DFT results

Compound  Symmetry  Case  Functional  Cleavage energy [J/m²]
TaWS3Se  No. 6  free-standing 2D crystal, 1L  rVV10  0.5